[HSE06 hybrid DFT] alpha-quartz germania, O-site S, charge +1, spin 1/2, about C1 symmetry, nucleus: O with 2 Ge at 1.75 to 1.76 Å, 2.94 Å from the atom with the most spin (remark: a lower, rearranged state exists): net p spin on the atom (in its PAW sphere) = 0.030 electrons
[HISS] Si2N2O (space group Cmc21), Ti on Si's site, net spin 1 μB at charge -1 and 2 μB at charge -2 (remark: one charge is never the lowest (negative U); such barriers missed their lab check, and real ones can be far lower): classical capture barrier from the configuration-coordinate curves (electron capture at charge -1) = 0.06 eV, Marcus capture barrier (electron capture at charge -1) = 0.06 eV
[RPBE//rev-vdW-DF2] Ni(dmap) adsorbed on Al-terminated Ni2Al3(10-11), dmap: 1-dimethylamino-2-propoxide (remark: the same calculation in rev-vdW-DF2 missed its lab check): formation energy (against Ni(s), CH4(g), H2O(g), NH3(g) and H2(g)) = 3.78 eV
[LDA on rescaled PBEsol geometries] nickel (space group Fm-3m, #225), kink in the [011]-oriented step on the (100) surface, unreconstructed, from the vicinal (11 -2 1) surface with kinks 7.3 Å apart and terraces 9.0 Å wide (remark: the same calculation in r2SCAN+rVV10 missed its lab check): mean distance between thermal kinks (estimated at 25 °C for independent kinks) = 350 nm, mean distance between thermal kinks (estimated at 200 °C for independent kinks) = 19 nm